Simulation summary

We ran HSE06 on a (100)-oriented alpha-TiPd surface (6.8 Å film) and found that its work function is 4.04 eV. We ran r2SCAN on orthorhombic SrCa2In2Ge (Cmcm, orthorhombic) and found that its lattice constant a is 4.581 Å, its lattice constant b is 11.78 Å, its lattice constant c is 13.54 Å, its density is 4.272 g/cm³, its mean distance to the nearest neighbour is 3.033 Å and its shortest distance between two atoms is 2.831 Å. We ran HSE06 on Bi substituting for Sn (site 1 of 2) in PbSn3Te4 (Cmmm) (1 in 12) and found that its calculated gap between filled and empty levels is 0.000 eV. When a (100)-oriented slab of PtSiS (about 9 Å thick, with Te for the outermost S) is calculated with PBEsol, the ionization potential is 4.69 eV. When a (10-10)-oriented trigonal Ni2CuIn2 surface (P-3m1, trigonal) (3.6 Å film) is calculated with HSE06 (remark: doubtful), the density of states within about 0.2 eV of the Fermi level is 0.460 states/eV per atom. We ran PBEsol on Sr5N2S2 (C2/m) (remark: doubtful) and found that its static dielectric constant is 17.5. When a (001)-oriented orthorhombic TiMoSi surface (Pnma, orthorhombic) (16.1 Å film) is calculated with vdW-DF2, the density of states within about 0.2 eV of the Fermi level is 0.642 states/eV per atom. We ran HSE06 on the point defect Pb_In (6-fold site) in orthorhombic In2BiSe4 (Imma, orthorhombic) (1 in 8) and found that its substitution energy is -0.33 eV. We ran SevenNet-l3i5 (machine-learned potential) on the point defect Se_O (site 3 of 3) in triclinic La3SnO3 (P-1, triclinic) (1 in 12) and found that its substitution energy is 3.30 eV. We ran PET-OMat-S (machine-learned potential) on monoclinic MgCd3Zn2Te2S4 (Cm, monoclinic) and found that its formation energy is -0.69 eV per atom. When monoclinic Mn2Ag2AlS6 (C2/m, monoclinic) is calculated with PBEsol (remark: without LO-TO splitting), the highest zone-center phonon frequency is 428 cm⁻¹. We ran v2-sregTM on P substituting for S (site 2 of 3) in La3AgSnS7 (P63) (1 in 14) and found that its net spin moment of the cell is 1.006 μB and its largest spin moment on one atom is 0.287 μB. When a (010)-oriented orthorhombic Ag2SnSe3 surface (Cmc21, orthorhombic) (3.7 Å film) is calculated with r2SCAN, the ionization potential is 5.33 eV. We ran r2SCAN on orthorhombic Sc4Cu3AgO8 (Imm2, orthorhombic) and found that its volume is 13.1 Å³ per atom. We ran optPBE-vdW on a (110)-oriented tetragonal CaScSe2 surface (P4/mmm, tetragonal) (11.2 Å film) (remark: doubtful: it includes the strain energy of another functional's geometry) and found that its surface energy is 0.50 J/m². We ran SCAN+rVV10 on a (101)-oriented tetragonal Cd2GeSe4 surface (I-42m, tetragonal) (21.0 Å film) and found that its ionization potential is 6.11 eV. We ran PBEsol on Pb substituting for Sn in TlSnGaF6 (P3) (1 in 6) and found that its substitution energy is -0.30 eV. When tetragonal KLiCrO4 (I-4, tetragonal) is calculated with HSE06, the calculated widest gap near the Fermi level is 4.597 eV and the calculated gap between filled and empty levels is 4.597 eV. When the point defect Cs_Ba (site 1 of 2) in rhombohedral KBa2TlI6 (R3, rhombohedral) (1 in 8) is calculated with PBEsol, the substitution energy is 2.78 eV. When tetragonal Co5Pt4Ni4 (I4/m, tetragonal) is calculated with EAM (force field), the shear modulus (Hill average) is 56.71 GPa, the Young's modulus (Hill average) is 155.4 GPa, the elastic constant C11 is 243.9 GPa, the elastic constant C12 is 170.9 GPa, the elastic constant C13 is 178.7 GPa and the elastic constant C33 is 246.8 GPa. We ran GAM on the neutral point defect V_In in tetragonal CaAg5In (I-4m2, tetragonal) (28-atom cell) and found that its density of states within about 0.4 eV of the Fermi level is 0.357 states/eV per atom. When the point defect Ti_Sc in tetragonal Ca2ScPd3As4 (P-4m2, tetragonal) (1 in 4) is calculated with r2SCAN, the lattice constant a is 4.269 Å, the lattice constant c is 10.86 Å, the mean distance from the doped site to its 8 nearest neighbours is 2.779 Å and the change in volume per atom is -0.803 %. When a (101)-oriented slab of Hf3Zn2In (about 12 Å thick ({301} on the underlying tetragonal axes)) is calculated with HSE06, the work function is 3.98 eV. We ran r2SCAN on the neutral point defect V_P in orthorhombic La3PSe2 (Immm, orthorhombic) (30-atom cell, from the pure elements) and found that its formation energy is 4.49 eV.